Computed values

## bare NiSi(010), in the setting Pnma, whose b is the shortest axis, C atom (bonded to 3 H and B) of intact adsorbed BMe3, coverage 0.89 per nm²
r²SCAN+rVV10 results
remark: the thin slab distorts; the surface is metastable, as it has a lower form
length of the shortest carbon–hydrogen bond: 1.09 Å
longest C–H bond length: 1.10 Å
C–B bond length: 1.60 Å
perpendicular height above the outermost heavy atom of the adsorbate-free substrate: 2.8 Å

## clean Ge(100)-p(2×2) with buckled dimers, C atom (bonded to 3 H and Al, and to Ge of the surface) of intact adsorbed AlMe3, coverage 0.78 per nm²
r²SCAN+rVV10 results
remark: at best metastable, as a reacted form is lower
length of the shortest carbon–hydrogen bond: 1.09 Å
longest C–H bond length: 1.10 Å
C–Al bond length: 2.29 Å
length of the C-Ge bond to the substrate: 2.12 Å
perpendicular height above the outermost heavy atom of the adsorbate-free substrate: 1.5 Å

## amorphous SiO2 with 4.1 OH per nm², C atom (in a molecule with no bond to the surface; bonded to 2 H, N and C) of intact adsorbed HNEtMe, coverage 0.69 per nm²
r²SCAN+rVV10 results
remark: one small patch, and a learned potential made the glass; the surface is metastable, as it has a lower form; at best metastable, as a reacted form is lower
length of the shortest carbon–hydrogen bond: 1.09 Å
longest C–H bond length: 1.10 Å
C–N bond length: 1.47 Å
d(C–C): 1.51 Å
perpendicular height above the outermost heavy atom of the adsorbate-free substrate: -0.5 Å

## O(2×2)/Ru(0001) surface with hcp-site O at 1/4 ML coverage, C atom (in a molecule with no bond to the surface; bonded to 3 H and C) of intact adsorbed SiMe3(OEt), coverage 0.99 per nm²
r²SCAN+rVV10 results
length of the shortest carbon–hydrogen bond: 1.09 Å
longest C–H bond length: 1.11 Å
d(C–C): 1.51 Å
perpendicular height above the outermost heavy atom of the adsorbate-free substrate: 2.0 Å

## hydroxylated α-Al2O3 (0001) facet with bridge-bonded OH at a surface concentration of 15.3/nm², C atom (bonded to 3 H and N; one of 6 alike) of intact adsorbed In(NMe2)3, coverage 0.73 per nm²
r²SCAN+rVV10 results
length of the shortest carbon–hydrogen bond: 1.09 Å
longest C–H bond length: 1.10 Å
C–N bond length: 1.45 Å
perpendicular height above the outermost heavy atom of the adsorbate-free substrate: 3.0 Å

## clean W(110) surface, C atom (bonded to 3 H and C) of intact adsorbed RuCpEt(CO)2, coverage 0.88 per nm²
r²SCAN+rVV10 results
length of the shortest carbon–hydrogen bond: 1.09 Å
longest C–H bond length: 1.10 Å
d(C–C): 1.52 Å
perpendicular height above the outermost heavy atom of the adsorbate-free substrate: 3.4 Å

## clean Cu(111) surface, C atom (in C4H12N2Ti; bonded to 3 H and N; C-N 1.45 Å) of the adsorbed product of the step Ti(NMe2)3* → Ti(NMe2)2* + NMe2* (earlier: Ti(NMe2)4 dissociates at its bond to NMe2), coverage 1.14 per nm²
r²SCAN+rVV10 results
remark: the product may have lower forms
length of the shortest carbon–hydrogen bond: 1.10 Å
longest C–H bond length: 1.11 Å
perpendicular height above the outermost heavy atom of the adsorbate-free substrate: 3.4 Å

## TiN(111) covered by 2/3 ML O + 1/3 ML OH, both on the N sites that continue the bulk lattice, C atom (in C12H35HfN4; bonded to 2 H, N and C; one of 4 alike) of reacted Hf(NEtMe)4 (turned into C12H35HfN4 (with H3 from the slab, on O)), coverage 0.62 per nm²
r²SCAN+rVV10 results
remark: an idealized termination; other products may be lower
length of the shortest carbon–hydrogen bond: 1.09 Å
longest C–H bond length: 1.10 Å
C–N bond length: 1.50 Å
d(C–C): 1.51 Å
perpendicular height above the outermost heavy atom of the adsorbate-free substrate: 2.7 Å

## bare β-Si3N4(0001), C atom (in C4H9Si; bonded to 2 H and Si, and to Si of the surface; one of 3 alike) of reacted SiMe4 (split into C4H9Si (on Si) and 3 × H (on N)), coverage 0.67 per nm²
r²SCAN+rVV10 results
remark: the surface is metastable, as it has a lower form; other products may be lower
length of the shortest carbon–hydrogen bond: 1.09 Å
longest C–H bond length: 1.10 Å
C–Si bond length: 1.92 Å
length of the C-Si bond to the substrate: 1.86 Å
perpendicular height above the outermost heavy atom of the adsorbate-free substrate: 1.4 Å